Computed values

Zn8Hf9N18 in P3m1 was studied in DFT (r2SCAN), where its formation energy equals -1.09 eV/atom. Within r²SCAN+rVV10, Ba2SrTi2O7 in I4/mmm is found to have a density of 5.75 g/cc, an energy above the lowest-energy combination of other phases of 7 meV/atom and a cohesive energy Ec of 6.44 eV/atom. Ag2Nb3O7F3 in P2_1 was studied in r²SCAN+rVV10, where its volume per atom equals 12.3 A^3/atom. Within hybrid DFT (HSE06), BeAl2SiAs4 in I-4 is found to have a volume per atom of 20.8 A^3/atom. A (21-30)-oriented surface of wurtzite boron monoarsenide was studied in r²SCAN+rVV10, where its E_surf equals 1.54 J m⁻². Within r²SCAN+D4, beta′-diarsenic tritelluride is found to have an exfoliation energy of 17.1 meV Å⁻², an IP of the freestanding monolayer of 5.06 eV, a 2D magnetization M2D of a freestanding layer of 0 μB per nm², a calculated difference between the minimum direct gap and the fundamental band gap of the freestanding monolayer of 0.03 eV and a calculated band gap shift of the free-standing single layer relative to the bulk of 0.42 eV. Within DFT (r2SCAN), Zr3Ni5Pt4 in P-3m1 is found to have a density of 12.81 g/cc, a cohesive energy Ec of 5.97 eV/atom and a DOS at the Fermi level of 0.285 per eV per atom. A (01-18)-oriented surface of Hf2IrPdSnAs in R3m was studied in DFT (r2SCAN) (remark: may be polar), where its E_surf equals 1.84 J m⁻². A neutral oxygen vacancy (VO) in inverse spinel nickel(II) aluminate in Imma (O-rich) was studied in r²SCAN+U, where its E_f equals 6.22 eV. Rb2RuBr6 in Fm-3m was studied in r²SCAN+rVV10, where its site magnetic moment (max.) equals 1.41 Bohr magnetons and its saturation magnetisation μ_0M_s equals 0.00 T. C14 ZrAl2 in P63/mmc was studied in DFT (r2SCAN), where its total magnetic moment per atom equals 0.00 μ_B/atom. Within DFT (r2SCAN), RhHf7V7W5O48 in P1 is found to have a total magnetic moment per atom of 0.00 μ_B/atom. Within G0W0 from r²SCAN, ordered ZnIn0.5Al1.5Se4 in C2 (start: r²SCAN) is found to have a minimum direct gap from r²SCAN-based G₀W₀ of 3.20 eV and a ΔEg (direct minus fundamental, G0W0 from r²SCAN) of 0.00 eV. Cs2Ca2BiSb in P2_1/m was studied in hybrid DFT (HSE06), where its calculated Eg^dir equals 2.07 eV and its calculated band gap including spin-orbit coupling equals 1.71 eV. Within DFT (r2SCAN), Ba2Gd2W6Si6C3I in P4/mmm is found to have a formation energy of -0.46 eV/atom. Within hybrid DFT (HSE06), PbGa7O9F7 in P2 is found to have a calculated Eg^dir of 3.30 eV. Within DFT (r2SCAN), a (116)-oriented surface of CaPd4Al in I4/mmm is found to have an electron work function of 4.02 eV. Within DFT (r2SCAN), Ba3PtN in Cmcm is found to have a formation energy of -0.55 eV/atom. Within hybrid DFT (HSE06), Sc2ZrO5 in Cmcm (remark: without LO-TO splitting) is found to have a highest optical phonon frequency at Γ of 744 cm-1. Within r²SCAN+rVV10, a neutral Zn vacancy in Mg3ZnTe4 in P-43m is found to have a net magnetic moment of the vacancy supercell relative to the pristine supercell of 2 Bohr magnetons. Mo3Pd25In4 in Fm-3m (compare: mixture) was studied in DFT (PBEsol), where its GGA-PBEsol atomic volume equals 15.12 A^3/atom, its PBEsol formation enthalpy ΔHf at 0 K equals -0.250 eV/atom and its maximum local magnetic moment (PBEsol) equals 0.00 Bohr magnetons. TiRu4AlGe2 in I4/mmm was studied in DFT (r2SCAN), where its bulk elastic modulus equals 242 GPa. ordered Ga0.75Al0.25N in Amm2 was studied in hybrid DFT (HSE06), where its total magnetic moment per atom equals 0.00 μ_B/atom. A (310)-oriented surface of SrNd3Os4Si12 in Imm2 was studied in DFT (r2SCAN), where its E_surf equals 1.51 J m⁻². Within hybrid DFT (HSE06), ordered LiBa0.75Sr0.25P in P-3m1 is found to have a calculated electronic band gap of 1.68 eV. LiZr3Au2N in Fd-3m was studied in DFT (r2SCAN), where its total magnetic moment per atom equals 0.00 μ_B/atom. Within DFT (r2SCAN), a (101)-oriented surface of TiFeSb in Pnma is found to have an electron work function of 3.97 eV. Si2O(BO3)2 in P321 was studied in DFT (r2SCAN), where its formation energy equals -2.77 eV/atom. Within hybrid DFT (HSE06), ordered Na0.5Li0.5CdAlF6 in P321 is found to have a calculated electronic band gap of 7.36 eV. Er2Rh9B6 in P6/mmm was studied in DFT (r2SCAN), where its bulk elastic modulus equals 222 GPa. Within DFT (r2SCAN), the (021) surface of BeS in Cc is found to have an E_surf of 0.78 J m⁻². Within DFT (r2SCAN), La3MgGa3Ge2O14 in P321 is found to have a G-modulus of 44 GPa and a Young's modulus E of 118 GPa.